Compound; Symmetry; Theory; net magnetization [μB/atom]
tetragonal rubidium copper vanadium nitride (RbCuVN2); P-4m2; HSE06; 0.20